Simulation summary

We ran HISS on La4Pt2CuAg5 [Fmm2] and found that its volume is 24.2 Å³/atom.